Computed values

## single Ir adatom on Si(100)-(2×1):Cl (1 Cl per Si dimer atom)
HSE06//r²SCAN+rVV10 results
remark: the same calculation in r2SCAN+rVV10 missed its lab check on barriers; the adatom is metastable, as it's lower once it enters or rearranges the surface; it may sink or react before it hops; it lies within the top layers, so is no ordinary adatom
Ed (hopping, second easiest direction): 1.516 eV